[RPBE ΔSCF on r2SCAN+rVV10 geometries] bare Rh(111), surface Rh atom (bonded to 9 Rh, and to 2 C of the adsorbate; 0.1 Å above the adsorbate-free surface's top heavy atom) beside intact adsorbed HfCp(NMe2)3, coverage 1.01 per nm² (remark: its lab check passed, but had no case like this; partly dissociated, with a bond stretched by over 18%): Rh 3d5/2 binding energy (referenced to the Fermi level, calibrated to one measured line) = 307.22 eV, Rh 3d5/2 binding energy shift relative to the substrate peak = 0.00 eV